Calculated properties

Formula & Space group & System & Functional & Result \\
\hline
Ti3Nb3Ge4 & Amm2 & +2% biaxial strain in the (001) plane, other dimensions held & r²SCAN & mean distance to the nearest neighbour 2.610 Å; shortest distance from Nb to its first shell of neighbours 2.651 Å; longest distance from Nb to its first shell of neighbours 2.771 Å \\
In2Al6As6BiSb & Cm & +3% shear strain between [100] and [010] & HSE & mean distance to the nearest neighbour 2.514 Å; shortest distance from As to its first shell of neighbours 2.452 Å; longest distance from As to its first shell of neighbours 2.651 Å \\
Ta$_2$Fe$_3$Ni & R$\bar{3}$m & 120° spin structure & GGA-PBEsol & mean distance to the nearest neighbour 2.489 Å \\
ordered Ta$_{0.75}$Nb$_{0.25}$ & Cmcm & [001], [100] shear strain component = +2.25% & r²SCAN & mean distance to the nearest neighbour 2.824 Å; shortest distance from Ta to its first shell of neighbours 2.816 Å; longest distance from Ta to its first shell of neighbours 2.902 Å \\